When TbMnGe₂ in Immm, no. 71 is calculated with GGA-PBE, the cell volume per atom is 19.0 A^3/atom.